{"formula": "HgVO3", "sg": "P-1", "xc": "HSEsol", "calculated electronic band gap [eV]": 2.95}
{"formula": "tetragonal intermetallic Y5Cd2Bi", "sg": "I4/mcm", "xc": "r2SCAN meta-GGA", "Fermi velocity [10⁵ m/s]": 2.24}
{"formula": "MnAlAsO6", "sg": "P312", "case": "temperature: 300", "xc": "Boltzmann equation in PET-OMat, on a structure that the potential relaxed and DFT didn't", "relative weight of the Wigner coherence term in κ_lat at room temperature (BTE with an ML interatomic potential) [%]": 1.94, "MLIP-BTE ratio of four-phonon to total scattering for heat-conducting modes at room temperature [%]": 3.1, "phonon MFP at 50% of cumulative κ_L at room temperature from the Boltzmann transport equation with an MLIP [nm]": 45.7, "lattice contribution to the a-axis thermal conductivity at room temperature (MLFF + BTE) [W/m-K]": 18.24, "lattice thermal conductivity κ_b at room temperature from BTE calculations with an ML potential [W/m-K]": 18.24, "MLIP-based BTE lattice thermal conductivity along c at room temperature [W/m-K]": 13.34}
{"formula": "rhombohedral Ga4P4SZn", "sg": "R3m", "xc": "HSE06 hybrid DFT", "cell volume per atom [Å³ per atom]": 20.4}
{"formula": "orthorhombic NO2F (nitryl fluoride)", "sg": "Aea2", "case": "(101)-oriented surface", "xc": "r2SCAN+rVV10", "surface formation energy [J m⁻²]": 0.05}
{"formula": "orthorhombic MoNiB2 (molybdenum nickel boride)", "sg": "Pnma", "xc": "r2SCAN meta-GGA", "total magnetic moment per atom [μB per atom]": 0.00}
{"formula": "triclinic Li6Nb2O7 (lithium niobium oxide)", "sg": "P-1", "xc": "G0W0@r2SCAN (with r2SCAN's spin-orbit coupling added)", "calculated direct QP gap (G₀W₀+SOC) [eV]": 1.69, "calculated energy difference between the lowest direct and fundamental quasiparticle gaps (G₀W₀ including spin–orbit coupling) [eV]": 0.16}
{"formula": "cubic CeTh7O16 (cerium thorium oxide)", "sg": "Fm-3m", "case": "temperature: 300", "xc": "Boltzmann equation in r2SCAN", "average κ_L at room temperature (BTE, r2SCAN) [W/m-K]": 10.40, "κ_lat along the lowest-conductivity axis (T = 300 K, r²SCAN) [W/m-K]": 10.4, "max-to-min anisotropy ratio of the phonon thermal conductivity at room temperature from r²SCAN BTE calculations": 1.00, "mean relative spectral width of the phonon modes at room temperature from Boltzmann transport theory at the r²SCAN level [%]": 2.01}
{"formula": "triclinic Al2Cs4O6(31-1) surface", "sg": "P-1", "xc": "r2SCAN meta-GGA", "surface formation energy [J m⁻²]": 0.51}
{"formula": "trigonal PtHfTiO6 (platinum hafnium titanium oxide)", "sg": "P312", "xc": "r2SCAN+U", "total magnetic moment per atom [μB per atom]": 0.00}
{"formula": "tetragonal LaPb3O (lanthanum lead oxide)", "sg": "P4/nmm", "case": "(001)-oriented surface", "xc": "r2SCAN meta-GGA", "surface formation energy [J m⁻²]": 0.17}
{"formula": "rhombohedral TlInSe2 (thallium indium selenide)", "sg": "R3m", "xc": "r2SCAN meta-GGA", "shear modulus μ [GPa]": 21, "Young's modulus E [GPa]": 54}
{"formula": "rhombohedral AlCaH24Ir2ReY4", "sg": "R3m", "xc": "r2SCAN meta-GGA", "high-frequency dielectric constant": 5.02, "wavenumber of the lowest optical phonon at the Γ point [cm-1]": -335, "maximum zone-center phonon frequency with LO-TO splitting [cm-1]": 2107}
{"formula": "orthorhombic Sc4MgB6 (scandium magnesium boride)", "sg": "Cmmm", "case": "(010)-oriented surface", "xc": "r2SCAN meta-GGA", "surface formation energy [J m⁻²]": 0.94}
{"formula": "orthorhombic Al3MgN3O", "sg": "Pmn21", "xc": "r2SCAN meta-GGA", "density [g/cm3]": 3.14, "energy above the lowest-energy combination of other phases [meV atom⁻¹]": 114, "atomisation energy per atom [eV/atom]": 5.56}
{"formula": "orthorhombic intermetallic ZrPtBe", "sg": "Pnma", "xc": "r2SCAN meta-GGA", "hyperbolic bandwidth [eV]": 0.00, "metric chroma (C*)": 4, "L* value": 75, "CIE a*": 0.00, "b*": 4, "minimum plasma energy over polarizations [eV]": 2.95}